Computed values

With r2SCAN, we obtain for AgCuAl2 [Cm] an average DOS within approximately ±0.2 eV of the Fermi level of 0.302 states/eV per atom, an average electron speed at the Fermi level of 9.502 10⁵ m/s, a ħω_p (directional average) of 7.733 eV and an orientation-averaged ρλ product of 9.196 10⁻¹⁶ Ω m².
With r2SCAN, we obtain for ordered Ba0.5Sr0.5Mo0.5W0.5O4 [I-4m2] a formation energy of -2.77 eV atom⁻¹.
Calculations on KRbH2F4 [I422] (at 4 GPa) with HSE06 yield a V/N of 13.3 Å3/atom.
Calculations on Pb2HgSn3S6 [C2/m] with SevenNet-l3i5 (machine-learned potential) yield a formation energy of -0.40 eV atom⁻¹.
Calculations on BaPtAlSn2 [Imm2] with MACE-MPA-0 (machine-learned potential) (remark: without LO-TO splitting) yield a highest optical phonon frequency at Γ of 220 cm⁻¹.
With LDA, we obtain for ordered ZnGeP1.5As0.5 [C2] a CBM effective mass of 0.21 mₑ.
With PBEsol+D3(BJ), we obtain for ordered AgSn0.5Ge0.5Te2 [Fmm2] an average DOS within approximately ±0.2 eV of the Fermi level of 0.115 states/eV per atom.
With PBEsol, we obtain for SrMgZnSi2 [I-4m2] a resistivity ρ at 300 K of 38.8 μΩ·cm.